Simulation summary

Compound; Symmetry; Case; Method; Result
tetragonal MgZn4Se5; #82; -; GGA-PBEsol; formation energy -0.77 eV per atom
orthorhombic TiIrGe(010) slab; #62; 3.9 Å slab; HSE; density of states within about 0.2 eV of the Fermi level 0.471 states/eV per atom
HfZr4MoN6; P3m1; O substituting for N (site 4 of 6), 1 in 24; HSE; density of states within about 0.4 eV of the Fermi level 0.323 states/eV per atom
tetragonal Ca2LaNi; #99; -; HSE; "density of states within about 0.2 eV of the Fermi level 0.590 states/eV per atom; mean Fermi velocity 4.487 10⁵ m/s"
tetragonal EuRu2Si2; #139; -; r²SCAN; "transverse speed of sound in a polycrystal 3.115 km/s; elastic Debye temperature 396.2 K"
monoclinic CdC4N2H4Cl2; #12; Br-on-Cl substitution, 1 out of 4; HSE; "computed widest gap near the Fermi level 3.777 eV; computed gap between filled and empty levels 3.777 eV"
tetragonal Ta5Cu4Ge4(101) slab; #87; 6.9 Å slab; HSE; computed band gap 0.00 eV
monoclinic Tb3Y2Ru2O12; #12; -; HLE17; net magnetic moment 1.20 μB per atom